Calculated properties

r²SCAN predicts that Rh on the Ti site (Rh_Ti) in ordered PbZr0.5Ti0.5O3 (R3m) has a net atomic charge of Rh from Bader analysis, defect charge state +2 of 1.98 e, a net atomic charge of Rh from Bader analysis, defect charge state +1 of 1.88 e, a net atomic charge of Rh from Bader analysis, defect charge state 0 of 1.69 e, a net atomic charge of Rh from Bader analysis, defect charge state -1 of 1.43 e and a net atomic charge of Rh from Bader analysis, defect charge state -3 of 0.66 e.